DFT results

Within r²SCAN, H trapped at a vacancy of Os in OsAl [Pm-3m] (H next to 1 Os and 4 Al) is found to have a nearest H–Os separation of 1.67 angstrom, a nearest H–Al separation of 2.15 angstrom and an off-centre distance of hydrogen from the closest ideal osmium site (vacated) of 1.31 angstrom.